Simulation summary

[r2SCAN meta-GGA] tetragonal Al1 Pd7 (I4/mmm): a = 3.888 Å, length of lattice vector c = 15.60 Å, ρ = 10.87 g cm⁻³, average nearest-neighbor distance = 2.718 Å, distance from palladium to the closest atom in its first coordination shell = 2.707 Å, distance from palladium to the furthest atom in its first coordination sphere = 2.811 Å
[r2SCAN meta-GGA] trigonal Au3 Ca2 In2 Pd1 (P3m1), +2% biaxial strain in the (0001) plane: a = 4.787 Å, length of lattice vector c = 8.985 Å, ρ = 9.380 g cm⁻³, average nearest-neighbor distance = 2.893 Å, distance from palladium to the closest atom in its first coordination shell = 2.818 Å, distance from palladium to the furthest atom in its first coordination sphere = 3.177 Å